formula; functional; interatomic distance from phosphorus to the chlorine atom of the leaving ligand in the reactant [Å]; total Mayer-Wiberg bond order to the leaving ligand; compliance-based force constant of the bond that breaks [N/m]; Bader charge of the leaving ligand in the reactant [e]; bond snapping energy (electronic, unrelaxed fragments) [kJ/mol]
gas-phase reaction PCl4 → PCl3 + Cl; PBE0-D3(BJ); 2.145; 0.75; 122; -0.42; 124